Computed values

r2SCAN+rVV10 predicts that rhombohedral KNpTe₂ (space group R3̄m, rhombohedral) has a density of states effective mass for electrons of 0.72 m₀, an effective conduction band density of states (300 K) of 1.5e+19 per cm³, a ΔE to next CB (same spin) of 0.37 eV, a separation between the spin-up and spin-down conduction band minima of 0.50 eV, a hole effective mass of 0.67 m₀ and a m_dh* of 0.53 m₀.

r2SCAN+rVV10 predicts that orthorhombic Mo₂SBr₂ (space group Cmcm, orthorhombic) has a mean atoms-in-molecules (AIM) basin volume for Mo of 13.6 Å³, a mean atoms-in-molecules (AIM) basin volume for S of 21.2 Å³ and a mean atoms-in-molecules (AIM) basin volume for Br of 33.3 Å³.